With optB88-vdW//r²SCAN+rVV10, we obtain for the reaction [C4H7O2]* + HfCl4 → Cl* + [C4H7O2]HfCl3* at a full inhibitor layer of butanoic acid (bound by nPrCOOH → C4H7O2* + ½ H2; 6.1 per nm²), less one molecule per cell, on clean (111) facet of Cu (1.48 nm² cell) (remark: not checked against measurements) a ΔE, separated reactants → adsorbed products of -1.36 eV. Calculations on the reaction [C4H9S]* + WOCl4 → Cl* + [C4H9S]WOCl3 at a full inhibitor layer of butanethiol (bound by BuSH → C4H9S* + ½ H2; 6.1 per nm²), less one molecule per cell, on clean (110) facet of W (1.48 nm² cell) with r²SCAN+rVV10 (remark: not checked against measurements; the reference layer relaxed to a lower form) yield an overall reaction energy, separated reactants to separated products of 1.08 eV. With HSE06-D3(BJ)//r²SCAN+rVV10, we obtain for the reaction [C4H9S]* + HfCp(OMe)3 → OMe* + [C4H9S]Hf(C5H5)(OMe)2 (HfCp(OMe)3 = (cyclopentadienyl)trimethoxohafnium) at a full inhibitor layer of butanethiol (bound by BuSH + OH* → C4H9S* + H2O; 3.3 per nm²), less one molecule per cell, on non-crystalline HfO₂ with 6.7 surface OH groups per square nanometer (1.19 nm² cell) (remark: not checked against measurements; one patch of a glass that a learned potential made) an overall reaction energy, separated reactants to separated products of 1.48 eV. With optB88-vdW//r²SCAN+rVV10, we obtain for the reaction C4H7O2* + H2O → nPrCOOH + OH* at a full inhibitor layer of butanoic acid (bound by nPrCOOH + NH2* → C4H7O2* + NH3; 4.3 per nm²) on non-crystalline Si₃N₄ with 4.3 surface NH₂ and 4.3 surface NH per square nanometer (1.16 nm² cell) (remark: r2SCAN+rVV10 missed its lab check on layers' densities and losses; its edge-sharing tetrahedra may be unusually reactive; one patch of a glass that a learned potential made; the slab has a lower form) a ΔE, separated reactants → adsorbed products of -0.43 eV, an overall reaction energy, separated reactants to separated products of 0.34 eV and a gaseous product desorption energy of 0.77 eV. With rev-vdW-DF2//r²SCAN+rVV10, we obtain for the reaction MoCl5 → MoCl4* + Cl* at a full inhibitor layer of ethanethiol (bound by EtSH → C2H5S* + ½ H2; 5.0 per nm²), less one molecule per cell, on clean TiN(100) surface (1.78 nm² cell) (remark: not checked against measurements) a ΔE, separated reactants → adsorbed products of -2.72 eV. With r²SCAN+rVV10, we obtain for the reaction O-H* + HfCp(NMe2)3 → O-Hf(C5H5)(NMe2)2* + HNMe2 (HfCp(NMe2)3 = (cyclopentadienyl)tris(dimethylamido)hafnium) on low-cristobalite SiO₂(101) carrying 4.9 single (non-geminal) silanols per nm² (1.63 nm² cell) (remark: not checked against measurements) a ΔE, separated reactants → adsorbed products of -2.26 eV, an overall reaction energy, separated reactants to separated products of -1.55 eV and a gaseous product desorption energy of 0.71 eV. With r²SCAN+rVV10, we obtain for the reaction O-H* + MoO2Cl2 → O-MoO2Cl* + HCl at a full inhibitor layer of pyridine (bound by pyridine → C5H4N* + H*; 2.0 per nm²) on model native oxide of Mo: a-MoO₃, 4.1 OH nm⁻² (1.46 nm² cell) (remark: not checked against measurements; one patch of a glass that a learned potential made) a ΔE, separated reactants → adsorbed products of -0.79 eV. Calculations on the reaction [C6H5N]H* + InCp → [C6H5N]In* + CpH (InCp = (cyclopentadienyl)indium) at a full inhibitor layer of aniline (bound by aniline → C6H6N* + ½ H2; 2.6 per nm²) on bare Mo(110) (1.54 nm² cell) with optB88-vdW//r²SCAN+rVV10 (remark: not checked against measurements) yield a ΔE, separated reactants → adsorbed products of 0.26 eV and an overall reaction energy, separated reactants to separated products of 0.84 eV. With optB88-vdW//r²SCAN+rVV10, we obtain for the reaction C7H18NSi* → CH2* + C6H16NSi* at a full inhibitor layer of (diethylamino)trimethylsilane (bound by SiMe3(NEt2) → SiC7H18N* + ½ H2; 1.9 per nm²) on clean (0001) facet of Ru (1.57 nm² cell) (remark: r2SCAN+rVV10 missed its lab check on layers' densities and losses; the products may lie far above their lowest places) a reaction energy with products adsorbed of 0.03 eV. With HSE06-D3(BJ)//r²SCAN+rVV10, we obtain for the reaction GeCl4 → GeCl3* + Cl* (with one of the surface's OH pulled off it and onto the Ge, so that the unit has no bond to the surface) on non-crystalline Al₂O₃ with 7.2 surface OH groups per square nanometer (1.11 nm² cell) (remark: not checked against measurements; a product has no bond to the surface, and might desorb; one patch of a glass that a learned potential made; the slab has a lower form) a ΔE, separated reactants → adsorbed products of -1.19 eV. Calculations on the reaction Si(nPr)(OMe)3 → Si(nPr)(OMe)2* + OMe* (with one of the surface's OH pulled off it and onto the Si; Si(nPr)(OMe)3 = trimethoxy(propyl)silane) on hydroxylated monoclinic ZrO₂(1̄11) with 4.5 bridging OH nm⁻² (1.33 nm² cell) with HSE06-D3(BJ)//r²SCAN+rVV10 (remark: not checked against measurements) yield a ΔE, separated reactants → adsorbed products of -2.13 eV. Calculations on the reaction Mo(PhEt)2 → Mo(PhEt)* + PhEt (Mo(PhEt)2 = bis(ethylbenzene)molybdenum) on amorphous InGaZnO4 with 6.9 OH per nm² (1.16 nm² cell) with r²SCAN+rVV10 (remark: not checked against measurements; one patch of a glass that a learned potential made; the slab has a lower form) yield a ΔE, separated reactants → adsorbed products of -0.69 eV, an overall reaction energy, separated reactants to separated products of -0.09 eV, an E(separated products) − E(separated reactants), with the surface annealed of -0.21 eV and a gaseous product desorption energy of 0.60 eV. With ωB97M-V//r²SCAN+rVV10, we obtain for the reaction Si3H8 → SiH(SiH3)2* + H* (opening one of the surface's Si-Si bonds) on (110) face of silicon in which every outermost atom carries one hydrogen atom (1.25 nm² cell) (remark: not checked against measurements) a ΔE, separated reactants → adsorbed products of 0.55 eV.